DFT results

| crystal | space group | system | method | remark | result |
|---|---|---|---|---|---|
| TiNb2C2 | C2/c, monoclinic | - | WC | - | calculated band gap 0.00 eV |
| PbSnSSe | P2/m, monoclinic | In on the Pb site (In_Pb) (next to 4 S and 2 Se), 1 in 8 | PET-MAD-S 1.6 (machine-learned potential) | - | substitution energy 0.22 eV |
| TaW4S9Te | R3m, rhombohedral | neutral vacancy on the W sublattice (V_W) (site 2 of 4), 45-atom cell | GFN1-xTB (tight binding) | - | density of states within about 0.4 eV of the Fermi energy 0.356 states/eV per atom |
| YScRhNi | F-43m | neutral Sc-on-Rh antisite, 32-atom cell | HSE | - | density of states within about 0.4 eV of the Fermi energy 0.515 states/eV per atom |
| MgHfZrZn(110) slab | P4mm, tetragonal | 10.9 Å film | HISS+SOC | doubtful: it includes the strain energy of another functional's geometry | surface energy per unit area 1.59 J m-2 |
| Hf3ZrC2N2(010) slab | C2/m, monoclinic | 4.9 Å film | HSE | - | work function Φ 3.26 eV |
| Cd3Zn2SeTe4 | R3m, rhombohedral | - | HSEsol | - | calculated largest E_g near the Fermi energy 1.236 eV; calculated HOMO-LUMO gap 1.236 eV |
| Zr2V3Ir | P63/mmc, hexagonal | - | MS-B86bl | doubtful: it includes the strain energy of another functional's geometry | heat of formation -0.44 eV/atom |
| CsMnInCl6(11-20) slab | P312, trigonal | 13.1 Å film | r²SCAN | - | E_vac − E_VBM 6.55 eV |
| TiIrPt2 | P4/mmm, tetragonal | Ag on the Pt site (Ag_Pt), 1 in 16 | GGA-PBEsol | - | density of states within about 0.4 eV of the Fermi energy 0.488 states/eV per atom |
| RuRh2 | I4/mmm, tetragonal | neutral vacancy on the Ru sublattice (V_Ru), 27-atom cell, Ru-rich | PET-OMat-S (machine-learned potential) | - | formation energy 2.19 eV |
| Al8PNAs2Bi2Sb2 | Pm, monoclinic | - | PET-OMAD-S (machine-learned potential) | - | Hill-averaged shear modulus G_H 22.25 GPa; Young's modulus (Voigt–Reuss–Hill average) 56.25 GPa; Γ-point frequency of the computational cell's topmost phonon branch 714.7 cm^-1; Poisson's ratio (Hill) 0.264; longitudinal wave velocity of the polycrystalline aggregate 3.938 km/s; transverse sound velocity v_t of the polycrystalline aggregate 2.230 km/s |
| RhTeBr | P3m1 | - | PET-OMat-S+D3(BJ) (machine-learned potential) | - | bulk modulus B 37 GPa |
| Fr4IrO4 | C2/m, monoclinic | neutral vacancy on the Fr sublattice (V_Fr) (4-fold site), 36-atom cell | r²SCAN+D3(BJ) | not the ground state; doubtful | M_tot per cell 5.003 μ_B; largest single-site spin moment (m_max) 1.345 μ_B |
| Pb4SnS2Se3 | R-3m | (11-20) surface, 4.2 Å film | GGA-PBEsol | - | CBM depth below vacuum 3.27 eV |
| Cs5CuBi2 | R-3m | neutral Bi-on-Cu antisite, 32-atom cell, from the pure elements | r²SCAN | - | formation energy 0.28 eV |
| Cu2HgSnSe2Te2 | C2, monoclinic | Bi on the Se site (Bi_Se), 1 in 8 | PET-MAD-S 1.6 (machine-learned potential) | - | substitution energy 1.37 eV |
| Ni2AuSn4 | R-3m, rhombohedral | - | r²SCAN+rVV10+SOC | - | density of states within about 0.4 eV of the Fermi energy 0.355 states/eV per atom |
| TaPO5 | P4/nmm, tetragonal | - | r²SCAN | - | lattice parameter a 6.453 Å; unit-cell parameter c 3.998 Å |
| BTO | Amm2, orthorhombic | Na on the Ti site (Na_Ti), 1 in 8 | r²SCAN+rVV10 | - | M_tot per cell 3 μ_B; largest single-site spin moment (m_max) 0.273 μ_B |
| HfTaSi | I4/mmm | (001) surface, 21.7 Å film | vdW-DF-cx | - | density of states within about 0.2 eV of the Fermi energy 0.576 states/eV per atom |
| germanium telluride | R-3m, rhombohedral | two-dimensional crystal, 3 layers | r²SCAN+rVV10 | - | cleavage energy E_cl 0.29 J m-2 |
| FePd3Cu(001) slab | Cmcm, orthorhombic | 7.7 Å film | HSE | - | calculated band gap 0.00 eV |
| SrMg11Pt | C2/m | Ba substituting for Sr, 1 in 4 | OFR2 | doubtful: it includes the strain energy of another functional's geometry | substitution energy 0.04 eV |